DFT results

## H$_{3}$O⁺-assisted Ge–O bond scission of Ge(OH)$_{3}$-OH by aqueous HF, extra explicit H2O: 3, etchant: 1 mol/L, preassociated, mechanism: associative
ωB97M-V/C-PCM//B3LYP-D4 results
remark: this method missed its lab check; the change with temperature is unreliable
common logarithm of the transition-state theory (TST) rate per bond per second with 1 molar pre-associated etchant at 80 °C: 6.1